Calculations on rhombohedral antimony tritelluride (space group R-3m) (tetradymite structure, in shear on (0001) along [1-100], other stresses relaxed) with r2SCAN+rVV10 yield a Sb-Te bond length (most elongated bond of this type) under a shear strain of 7% of 3.006 angstrom.